{"formula": "Si(100)-(2×1):H with one H per dimer atom", "case": "etch step (*Si)2(*SiH)Si• + Cl2(g) → (*Si)2(*SiH)SiCl + Cl(g) (the dangling bond taking Cl from Cl2), 1.18 nm² surface cell", "xc": "rev-vdW-DF2//r2SCAN+rVV10", "remark": "r2SCAN+rVV10 missed its lab check on barriers; other bonds change too; semilocal DFT tends to lower or remove radicals' barriers", "reverse barrier (from the adsorbed products) [eV]": 3.01, "overall barrier (largest rise from any state to a later one, desorption included) [eV]": 1.87}
{"formula": "α-cristobalite SiO₂ cut along the (101) plane and hydroxylated to 4.9 Q³ Si–OH groups per nm²", "case": "etch step (*NH)Si(CH3)3 + HF(g) → *NH2 + SiF(CH3)3(g) (HF breaking the last Si-N back bond), 1.63 nm² surface cell", "xc": "r2SCAN+rVV10", "remark": "this method missed its lab check on barriers; a higher saddle may lie on the way; the saddle covers only a later part of the step; the saddle covers only part of the step", "reverse barrier (from the adsorbed products) [eV]": 0.93}
{"formula": "(111) surface of germanium with every outermost atom terminated by a single hydrogen atom", "case": "etch step (*Ge)3GeCl + Cl2(g) → (*Ge)2GeCl2 + *GeCl (Cl2 breaking the Ge-Ge back bond), 1.25 nm² surface cell", "xc": "HSE06-D3(BJ)//r2SCAN+rVV10", "remark": "r2SCAN+rVV10 missed its lab check on barriers; a ligand bridges two atoms, which the equation doesn't show; a lower path may exist; other bonds change too", "reverse barrier [eV]": 1.09}
{"formula": "hydroxylated α-Al2O3(0001), with 5.1 terminal OH and 5.1 bridging OH per nm²", "case": "etch step *Al + *OH + HCl(g) → *Al-Cl + H2O(g) (HCl turning OH into H2O), 1.37 nm² cell", "xc": "r2SCAN+rVV10", "remark": "not checked against measurements; a barrierless path may exist; a higher saddle may lie on the way; the saddle covers only a later part of the step; the saddle covers only part of the step", "reverse barrier (from the adsorbed products) [eV]": 0.45}